Simulation summary

At the HSE06 level, the boron-magnesium pair (BSi–MgSi) in 4H-SiC (P63mc) (4H polytype, charge 0, spin 3/2, on the quasi-cubic site of Si and the quasi-cubic site of Si, about C1 symmetry, nucleus: Mg with 4 C at 2.12 to 2.16 Å, part of the defect, 2.12 Å from the atom with the most spin) (remark: the ground state is unsure) shows a local spin population from Voronoi analysis of 0.158 electrons, a s-orbital spin population in the atom's PAW sphere of -0.009 electrons, a spin-up minus spin-down p occupation in the atom's PAW sphere of 0.056 electrons and a d-projected spin magnetization within the atom's PAW sphere of 0.020 electrons.

At the PBEsol on HSE06 geometries level, Al on Hf's site next to F on O's site in HfO2 (Pca21) (charge -1, spin 1/2, on the O site with 3 Hf at a mean 2.10 Å, about C1 symmetry, nucleus: Hf with 7 O at 2.06 to 2.27 Å, 3.46 Å from the atom with the most spin) (remark: this charge is never the stable one; the electron may be partly the host's own) shows a local spin population from Voronoi analysis of 0.071 electrons.

According to PBEsol on HSE06 geometries, the platinum-tin pair (PtSi–SnSi) in Si (charge -1, spin 1/2, about C1 symmetry, nucleus: Si with 4 Si at 2.36 Å, 5.9 Å from the atom with the most spin, mean of 2 alike) (remark: not a gapped ground state in this method; sensitive to the k-mesh) has a local spin population from Voronoi analysis of 0.018 electrons.